Simulation summary

Br6CdCsY (#149) was studied in optB88-vdW, where its average electron effective mass equals 0.61 mₑ.